Computed values

| Crystal | Symmetry | Method | Formation energy [eV per atom] |
|---|---|---|---|
| Cd₈SO₄SeTe₂ | Pm, monoclinic | r2SCAN | -0.80 |